Simulation summary

* Hf3Pt2Al4 (space group C2/m): r²SCAN ρλ product along the least favorable axis 25.7 ×10⁻¹⁶ Ω m²
* RbLiPu2Se4 (space group Cmcm): r2SCAN+rVV10 electron effective mass m* 13.00 m₀